DFT results

SiClCH₂CHCH₂* → CH₂CHCH₂* + SiCl* over the Si-terminated (011) facet of RhSi (MnP-type structure, b < a < c) / optB88-vdW//rev-vdW-DF2 (remark: not checked against measurements) / reaction energy for separately adsorbed reactants and products 0.20 eV
otherwise clean silicon (001)-(2×1) surface whose top atomic layer is germanium, reaction PH2* → PH* + H* (decomposition of an adsorbed fragment; the group's H moves to a surface Ge atom that is two bonds from its site, and its P atom bonds to a surface Ge atom that is two bonds from its site) at the two atoms of one dimer (Ge-PH2 and Ge-H), A = 2.36 nm² per surface cell / rev-vdW-DF2//r2SCAN+rVV10 (remark: not checked against measurements; a state with two lone dangling bonds may have a lower, spin-polarized form) / reaction energy 0.66 eV